Simulation summary

Task: estimate the r²SCAN result for an O atom (bonded to 2 In and 1 Zn; 3.34 Å from the defect) at two interstitial H from a split H2 (charge 0; as one H on metal and a hydroxyl; the metals nearest to either H are Zn at 1.7 Å, Zn at 1.7 Å, Zn at 2.3 Å, Zn at 2.4 Å and Zn at 2.6 Å) in amorphous In-Zn oxide (In:Zn = 1:5) (remark: not checked against measurements; a learned potential made the glass; with the core hole its sign may differ).
Answer: initial-state chemical shift of the O 1s binding energy from its mean in the defect-free film -0.19 eV and O 1s binding energy shift in the initial-state approximation, relative to the same atom without the defect 0.09 eV

Task: estimate the r²SCAN result for an O atom (bonded to 3 In; 2.98 Å from the defect) at an O vacancy (charge +2; the missing O was bonded to 3 In; nearest metals In at 2.3 Å, In at 2.3 Å, In at 2.4 Å, Zn at 3.1 Å and In at 3.6 Å) in a-InZnO (In:Zn = 2:1) (remark: not checked against measurements; a learned potential made the glass; without the cell's charged background, about 0.2 eV higher per unit of positive charge; with the core hole its sign may differ).
Answer: initial-state chemical shift of the O 1s binding energy from its mean in the defect-free film -0.10 eV and O 1s binding energy shift in the initial-state approximation, relative to the same atom without the defect 0.54 eV

Task: estimate the r²SCAN result for an O atom (bonded to 1 In and 2 Ga; 2.97 Å from the defect) at interstitial H (charge -1; as a hydroxyl; nearest metals Ga at 2.5 Å, In at 2.7 Å, In at 2.9 Å, In at 2.9 Å and In at 3.0 Å) in amorphous indium gallium zinc oxide with an atomic ratio of In:Ga:Zn = 3:2:1 (remark: not checked against measurements; a learned potential made the glass; it may ionize in a larger cell; metals trap two of the electrons, and in HSE06 such forms are almost never as stable as charge +1; includes a lasting rearrangement of the glass; without the cell's charged background, about 0.2 eV higher per unit of positive charge; with the core hole its sign may differ).
Answer: initial-state chemical shift of the O 1s binding energy from its mean in the defect-free film -0.09 eV and O 1s binding energy shift in the initial-state approximation, relative to the same atom without the defect 0.05 eV

Task: estimate the r²SCAN result for an O atom (bonded to 2 Ga and 1 Zn; 2.87 Å from the defect) at an O vacancy with one H 2.5 Å away (charge -1; as H on metal; the missing O was bonded to 2 In and 2 Zn; the metals nearest to the vacant site are In at 1.7 Å, Zn at 1.8 Å, In at 2.1 Å, Zn at 2.3 Å and Ga at 3.4 Å) in amorphous InGaZnO4 of low density (5.24 g/cm³) (remark: not checked against measurements; a learned potential made the glass; it may ionize in a larger cell; metals trap two of the electrons, and in HSE06 such forms are almost never as stable as charge +1; without the cell's charged background, about 0.2 eV higher per unit of positive charge; with the core hole its sign may differ).
Answer: initial-state chemical shift of the O 1s binding energy from its mean in the defect-free film 0.19 eV and O 1s binding energy shift in the initial-state approximation, relative to the same atom without the defect 0.08 eV

Q: What does r²SCAN give for an O atom (bonded to 1 In and 2 Ga; 2.71 Å from the defect) at an O vacancy holding one H (charge -1; as H on metal; the missing O was bonded to 1 In, 2 Ga and 1 Zn; nearest metals In at 1.6 Å, Ga at 2.0 Å, Ga at 2.1 Å, Zn at 2.7 Å and Ga at 3.5 Å) in amorphous indium gallium zinc oxide with an atomic ratio of In:Ga:Zn = 2:3:1 (remark: not checked against measurements; a learned potential made the glass; it may ionize in a larger cell; metals trap two of the electrons, and in HSE06 such forms are almost never as stable as charge +1; without the cell's charged background, about 0.2 eV higher per unit of positive charge; with the core hole its sign may differ)?
A: The initial-state chemical shift of the O 1s binding energy from its mean in the defect-free film is -0.05 eV and the O 1s binding energy shift in the initial-state approximation, relative to the same atom without the defect is -0.28 eV.

Task: estimate the r²SCAN result for an O atom (of a hydroxyl; neighbours Ga at 1.91 Å (which has 5 O), Zn at 1.91 Å (4 O); H at 0.977 Å; 0.98 Å from the defect) at interstitial H (charge -1; as a hydroxyl; nearest metals Ga at 2.3 Å, Zn at 2.4 Å, Ga at 2.6 Å, Ga at 3.1 Å and Zn at 3.2 Å) in amorphous Ga-Zn oxide (Ga:Zn = 5:1) (remark: not checked against measurements; a learned potential made the glass; metals trap two of the electrons; without the cell's charged background, about 0.2 eV higher per unit of positive charge; with the core hole its sign may differ).
Answer: initial-state chemical shift of the O 1s binding energy from its mean in the defect-free film 0.20 eV and O 1s binding energy shift in the initial-state approximation, relative to the same atom without the defect 0.15 eV

Q: What does r²SCAN give for an O atom (bonded to 2 Ga and 1 Zn; 3.49 Å from the defect) at interstitial H (charge +1; as a hydroxyl; nearest metals Ga at 2.5 Å, Zn at 2.6 Å, Ga at 2.7 Å, In at 2.7 Å and In at 2.8 Å) in amorphous In-Ga-Zn oxide (In:Ga:Zn = 1:1:2) (remark: not checked against measurements; a learned potential made the glass; includes a lasting rearrangement of the glass; without the cell's charged background, about 0.2 eV higher per unit of positive charge; with the core hole its sign may differ)?
A: The initial-state chemical shift of the O 1s binding energy from its mean in the defect-free film is 0.38 eV and the O 1s binding energy shift in the initial-state approximation, relative to the same atom without the defect is 0.35 eV.

Task: estimate the r²SCAN result for an O atom (bonded to 1 In and 3 Zn; 3.69 Å from the defect) at an O vacancy holding two H (charge 0; as two H on metals; the missing O was bonded to 1 Ga and 3 Zn; nearest metals Ga at 1.6 Å, Zn at 2.1 Å, Zn at 2.2 Å, Zn at 2.7 Å and Zn at 3.4 Å) in amorphous indium gallium zinc oxide with an atomic ratio of In:Ga:Zn = 1:3:6 (remark: not checked against measurements; a learned potential made the glass; with the core hole its sign may differ).
Answer: initial-state chemical shift of the O 1s binding energy from its mean in the defect-free film -0.30 eV and O 1s binding energy shift in the initial-state approximation, relative to the same atom without the defect -0.04 eV

Q: What does r²SCAN give for an O atom (bonded to 2 In and 1 Ga; 2.67 Å from the defect) at interstitial H (charge -1; as H on metal; nearest metals In at 1.8 Å, In at 2.2 Å, In at 2.5 Å, Ga at 3.0 Å and Ga at 3.2 Å) in a-InGaO (In:Ga = 1:1) (remark: not checked against measurements; a learned potential made the glass; usually not the lowest form at this charge; without the cell's charged background, about 0.2 eV higher per unit of positive charge; with the core hole its sign may differ)?
A: The initial-state chemical shift of the O 1s binding energy from its mean in the defect-free film is -0.52 eV and the O 1s binding energy shift in the initial-state approximation, relative to the same atom without the defect is -0.16 eV.

Q: What does r²SCAN give for an O atom (bonded to 3 Ga; 2.74 Å from the defect) at an O vacancy (charge +2; the missing O was bonded to 2 Ga and 2 Zn; nearest metals Ga at 2.0 Å, Zn at 2.4 Å, Ga at 2.8 Å, Zn at 2.9 Å and Zn at 3.3 Å) in amorphous indium gallium zinc oxide with an atomic ratio of In:Ga:Zn = 1:4:1 (remark: not checked against measurements; a learned potential made the glass; without the cell's charged background, about 0.2 eV higher per unit of positive charge; with the core hole its sign may differ)?
A: The initial-state chemical shift of the O 1s binding energy from its mean in the defect-free film is 0.71 eV and the O 1s binding energy shift in the initial-state approximation, relative to the same atom without the defect is 0.37 eV.

Task: estimate the r²SCAN result for an O atom (bonded to 3 Ga; 3.60 Å from the defect) at interstitial H (charge +1; as a hydroxyl; nearest metals Zn at 2.3 Å, Ga at 2.6 Å, Ga at 2.6 Å, Zn at 2.6 Å and Zn at 2.7 Å) in a-GaZnO (Ga:Zn = 1:1) (remark: not checked against measurements; a learned potential made the glass; without the cell's charged background, about 0.2 eV higher per unit of positive charge; with the core hole its sign may differ).
Answer: initial-state chemical shift of the O 1s binding energy from its mean in the defect-free film 0.70 eV and O 1s binding energy shift in the initial-state approximation, relative to the same atom without the defect 0.08 eV

Q: What does r²SCAN give for an O atom (bonded to 4 In; 3.51 Å from the defect) at an O vacancy (charge +2; the missing O was bonded to 1 In and 2 Ga; nearest metals Ga at 1.7 Å, Ga at 2.2 Å, In at 2.3 Å, Zn at 3.1 Å and In at 3.3 Å) in amorphous indium gallium zinc oxide with an atomic ratio of In:Ga:Zn = 2:1:1 (remark: not checked against measurements; a learned potential made the glass; includes a lasting rearrangement of the glass; without the cell's charged background, about 0.2 eV higher per unit of positive charge; with the core hole its sign may differ)?
A: The initial-state chemical shift of the O 1s binding energy from its mean in the defect-free film is 0.18 eV and the O 1s binding energy shift in the initial-state approximation, relative to the same atom without the defect is -0.11 eV.

Q: What does r²SCAN give for an O atom (bonded to 1 In and 3 Ga; to 1 In and 2 Ga without the defect; 3.66 Å from the defect) at an O vacancy holding one H (charge +1; as H on metal; the missing O was bonded to 4 Ga; nearest metals Ga at 1.9 Å, Ga at 2.2 Å, Ga at 2.3 Å, Ga at 2.5 Å and Ga at 3.3 Å) in a-InGaO (In:Ga = 1:5) (remark: not checked against measurements; a learned potential made the glass; without the cell's charged background, about 0.2 eV higher per unit of positive charge; with the core hole its sign may differ)?
A: The initial-state chemical shift of the O 1s binding energy from its mean in the defect-free film is -0.17 eV and the O 1s binding energy shift in the initial-state approximation, relative to the same atom without the defect is 0.29 eV.

Q: What does r²SCAN give for an O atom (bonded to 3 In; to 4 In without the defect; 1.62 Å from the defect) at interstitial H (charge +1; as a hydroxyl; nearest metals Zn at 2.4 Å, In at 2.6 Å, In at 2.7 Å, In at 2.8 Å and Zn at 2.8 Å) in a-InZnO (In:Zn = 5:1) (remark: not checked against measurements; a learned potential made the glass; without the cell's charged background, about 0.2 eV higher per unit of positive charge; with the core hole its sign may differ)?
A: The initial-state chemical shift of the O 1s binding energy from its mean in the defect-free film is -0.04 eV and the O 1s binding energy shift in the initial-state approximation, relative to the same atom without the defect is -0.01 eV.

Q: What does r²SCAN give for an O atom (bonded to 2 In and 1 Zn; to 2 In and 2 Zn without the defect; 3.00 Å from the defect) at an O vacancy holding one H (charge -1; as H on metal; the missing O was bonded to 2 In and 2 Zn; nearest metals Zn at 1.7 Å, In at 2.2 Å, Zn at 2.3 Å, In at 2.6 Å and Zn at 3.7 Å) in amorphous indium gallium zinc oxide with an atomic ratio of In:Ga:Zn = 3:1:1 (remark: not checked against measurements; a learned potential made the glass; it may ionize in a larger cell; metals trap two of the electrons, and in HSE06 such forms are almost never as stable as charge +1; without the cell's charged background, about 0.2 eV higher per unit of positive charge; with the core hole its sign may differ)?
A: The initial-state chemical shift of the O 1s binding energy from its mean in the defect-free film is -0.55 eV and the O 1s binding energy shift in the initial-state approximation, relative to the same atom without the defect is -0.79 eV.

Task: estimate the r²SCAN result for an O atom (bonded to 3 In and 1 Zn; 2.91 Å from the defect) at interstitial H (charge +1; as a hydroxyl; nearest metals Zn at 2.4 Å, Zn at 2.5 Å, Zn at 2.5 Å, In at 2.6 Å and In at 2.7 Å) in amorphous In-Ga-Zn oxide (In:Ga:Zn = 5:1:3) (remark: not checked against measurements; a learned potential made the glass; the structure isn't a minimum in HSE06; includes a lasting rearrangement of the glass; without the cell's charged background, about 0.2 eV higher per unit of positive charge; with the core hole its sign may differ).
Answer: initial-state chemical shift of the O 1s binding energy from its mean in the defect-free film 0.12 eV and O 1s binding energy shift in the initial-state approximation, relative to the same atom without the defect 0.10 eV

Q: What does r²SCAN give for an O atom (bonded to 1 In, 1 Ga and 2 Zn; to 1 Ga and 3 Zn without the defect; 3.75 Å from the defect) at an O vacancy (charge +2; the missing O was bonded to 2 In and 1 Zn; nearest metals Zn at 2.1 Å, In at 2.4 Å, In at 2.8 Å, Zn at 3.1 Å and Zn at 3.1 Å) in amorphous In-Ga-Zn oxide (In:Ga:Zn = 2:1:3) (remark: not checked against measurements; a learned potential made the glass; includes a lasting rearrangement of the glass; without the cell's charged background, about 0.2 eV higher per unit of positive charge; with the core hole its sign may differ)?
A: The initial-state chemical shift of the O 1s binding energy from its mean in the defect-free film is -0.09 eV and the O 1s binding energy shift in the initial-state approximation, relative to the same atom without the defect is -0.05 eV.

Q: What does r²SCAN give for an O atom (bonded to 1 Ga and 3 Zn; to 1 Ga and 2 Zn without the defect; 3.69 Å from the defect) at an O vacancy (charge +2; the missing O was bonded to 1 Ga and 2 Zn; nearest metals Zn at 2.1 Å, Zn at 2.1 Å, Ga at 2.5 Å, Zn at 2.9 Å and Zn at 3.3 Å) in a-GaZnO (Ga:Zn = 1:2) (remark: not checked against measurements; a learned potential made the glass; includes a lasting rearrangement of the glass; without the cell's charged background, about 0.2 eV higher per unit of positive charge; with the core hole its sign may differ)?
A: The initial-state chemical shift of the O 1s binding energy from its mean in the defect-free film is 0.13 eV and the O 1s binding energy shift in the initial-state approximation, relative to the same atom without the defect is 0.59 eV.

Q: What does r²SCAN give for an O atom (bonded to 3 In; to 3 In and 1 Zn without the defect; 2.78 Å from the defect) at an O vacancy with one H 2.9 Å away (charge -1; as H on metal; the missing O was bonded to 3 In and 1 Zn; the metals nearest to the vacant site are In at 1.9 Å, In at 2.1 Å, Zn at 2.2 Å, In at 2.2 Å and In at 3.6 Å) in amorphous In-Ga-Zn oxide (In:Ga:Zn = 4:1:1) (remark: not checked against measurements; a learned potential made the glass; it may ionize in a larger cell; metals trap two of the electrons, and in HSE06 such forms are almost never as stable as charge +1; without the cell's charged background, about 0.2 eV higher per unit of positive charge; with the core hole its sign may differ)?
A: The initial-state chemical shift of the O 1s binding energy from its mean in the defect-free film is -0.28 eV and the O 1s binding energy shift in the initial-state approximation, relative to the same atom without the defect is -0.10 eV.

Q: What does r²SCAN give for an O atom (of a hydroxyl; neighbours Zn at 2.00 Å (which has 5 O), In at 2.26 Å (6 O), In at 2.33 Å (6 O); H at 0.979 Å; 0.98 Å from the defect) at an O vacancy holding two H (charge +2; as one H on metal and a hydroxyl; the missing O was bonded to 3 In and 1 Ga; nearest metals Ga at 1.8 Å, In at 2.2 Å, In at 2.5 Å, In at 2.8 Å and In at 3.6 Å) in amorphous indium gallium zinc oxide with an atomic ratio of In:Ga:Zn = 10:1:1 (remark: not checked against measurements; a learned potential made the glass; includes a lasting rearrangement of the glass; without the cell's charged background, about 0.2 eV higher per unit of positive charge; with the core hole its sign may differ)?
A: The initial-state chemical shift of the O 1s binding energy from its mean in the defect-free film is 0.76 eV and the O 1s binding energy shift in the initial-state approximation, relative to the same atom without the defect is 1.16 eV.

Task: estimate the r²SCAN result for an O atom (bonded to 3 Ga; 2.51 Å from the defect) at an O vacancy with one H 3.0 Å away (charge -1; as H on metal; the missing O was bonded to 3 Ga; the metals nearest to the vacant site are Ga at 1.0 Å, Ga at 1.8 Å, Ga at 2.5 Å, Ga at 3.0 Å and Ga at 3.2 Å) in am-Ga<sub>2</sub>O<sub>3</sub> (remark: not checked against measurements; a learned potential made the glass; metals trap two of the electrons; includes a lasting rearrangement of the glass; without the cell's charged background, about 0.2 eV higher per unit of positive charge; with the core hole its sign may differ).
Answer: initial-state chemical shift of the O 1s binding energy from its mean in the defect-free film 0.32 eV and O 1s binding energy shift in the initial-state approximation, relative to the same atom without the defect 0.28 eV

Q: What does r²SCAN give for an O atom (bonded to 4 Zn; 3.21 Å from the defect) at interstitial H (charge +1; as a hydroxyl; nearest metals Zn at 2.3 Å, Zn at 2.5 Å, Zn at 2.5 Å, In at 2.6 Å and Zn at 2.7 Å) in a-InZnO (In:Zn = 1:2) (remark: not checked against measurements; a learned potential made the glass; without the cell's charged background, about 0.2 eV higher per unit of positive charge; with the core hole its sign may differ)?
A: The initial-state chemical shift of the O 1s binding energy from its mean in the defect-free film is 0.18 eV and the O 1s binding energy shift in the initial-state approximation, relative to the same atom without the defect is 0.17 eV.

Task: estimate the r²SCAN result for an O atom (bonded to 1 In, 1 Ga and 1 Zn; 2.84 Å from the defect) at an O vacancy with one H 2.7 Å away (charge -1; as H on metal; the missing O was bonded to 1 In, 1 Ga and 1 Zn; the metals nearest to the vacant site are Ga at 1.6 Å, Zn at 1.7 Å, In at 2.3 Å, Zn at 3.2 Å and Zn at 3.7 Å) in amorphous indium gallium zinc oxide with an atomic ratio of In:Ga:Zn = 5:1:6 (remark: not checked against measurements; a learned potential made the glass; it may ionize in a larger cell; metals trap two of the electrons, and in HSE06 such forms are almost never as stable as charge +1; without the cell's charged background, about 0.2 eV higher per unit of positive charge; with the core hole its sign may differ).
Answer: initial-state chemical shift of the O 1s binding energy from its mean in the defect-free film -0.26 eV and O 1s binding energy shift in the initial-state approximation, relative to the same atom without the defect -0.47 eV

Task: estimate the r²SCAN result for an O atom (bonded to 2 In and 2 Zn; 3.66 Å from the defect) at an O vacancy (charge 0; the missing O was bonded to 2 In and 2 Zn; nearest metals Zn at 1.8 Å, In at 1.9 Å, Zn at 2.1 Å, In at 2.4 Å and Ga at 3.4 Å) in amorphous indium gallium zinc oxide with an atomic ratio of In:Ga:Zn = 4:2:3 (remark: not checked against measurements; a learned potential made the glass; with the core hole its sign may differ).
Answer: initial-state chemical shift of the O 1s binding energy from its mean in the defect-free film -0.19 eV and O 1s binding energy shift in the initial-state approximation, relative to the same atom without the defect -0.03 eV